According to DFT-HSE06, SrYAgS3 (P21/m) has a calculated band gap of 1.96 eV.